Y₂Hf₂O₅Se₂ (I4/mmm) (partner: Ag(001), face: (0 0 1)) was studied in r2SCAN+rVV10, where its work of adhesion to Ag(001) (r2SCAN+rVV10) equals 0.65 J/m².
Within r2SCAN+rVV10, Cd₃Te₂S (P3m1) is found to have a work of adhesion to Ag(001) (r2SCAN+rVV10) of 0.86 J/m², an excess energy per unit area of the interface with silver (001) at the r²SCAN+rVV10 level of 0.76 J/m² and a r2SCAN+rVV10 wetting ratio with Ag(001) of 0.34.
Within r2SCAN+rVV10, Cs₂Mg₃H₈ (C2/m) is found to have a work of adhesion to Ag(001) (r2SCAN+rVV10) of 0.52 J/m², an excess energy per unit area of the interface with silver (001) at the r²SCAN+rVV10 level of 1.02 J/m² and a r2SCAN+rVV10 wetting ratio with Ag(001) of 0.20.
ZnGaAlO₄ (Imma) was studied in r2SCAN+rVV10, where its work of adhesion to Ag(001) (r2SCAN+rVV10) equals 1.15 J/m², its excess energy per unit area of the interface with silver (001) at the r²SCAN+rVV10 level equals 1.82 J/m² and its r2SCAN+rVV10 wetting ratio with Ag(001) equals 0.45.
Within r2SCAN+rVV10, lithiowodginite (LiTa₃O₈) (partner: Ag(001), face: (0 1 0)) is found to have a work of adhesion to Ag(001) (r2SCAN+rVV10) of 0.51 J/m², a r2SCAN+rVV10 wetting ratio with Ag(001) of 0.20 and an excess energy per unit area of the interface with silver (001) at the r²SCAN+rVV10 level of 2.22 J/m².
Within r2SCAN+rVV10, PdSe2O5 (C2/c) is found to have a work of adhesion to Ag(001) (r2SCAN+rVV10) of 0.48 J/m², an excess energy per unit area of the interface with silver (001) at the r²SCAN+rVV10 level of 1.02 J/m² and a r2SCAN+rVV10 wetting ratio with Ag(001) of 0.19.
Within r2SCAN+rVV10, ZnAlAsSe (R3m) is found to have a work of adhesion to Ag(001) (r2SCAN+rVV10) of 0.96 J/m², an excess energy per unit area of the interface with silver (001) at the r²SCAN+rVV10 level of 1.08 J/m² and a r2SCAN+rVV10 wetting ratio with Ag(001) of 0.38.
monoclinic strontium aluminate was studied in r2SCAN+rVV10, where its work of adhesion to Ag(001) (r2SCAN+rVV10) equals 0.85 J/m² and its r2SCAN+rVV10 wetting ratio with Ag(001) equals 0.33.